formula, symmetry, system, method, remark, surface energy [J m⁻²], lab value
TiPdSi2, Pmc21, "(010) surface, 9.5 Å film", r2SCAN, -, 1.36, -
(0001)-oriented hcp elemental cadmium surface, P63/mmc, 15.9 Å thick, PBEsol+D3(BJ), doubtful: it includes the strain energy of another functional's geometry, 0.82, Cd (phase not stated): mean surface energy 0.675 J/m² (563 to 573 K)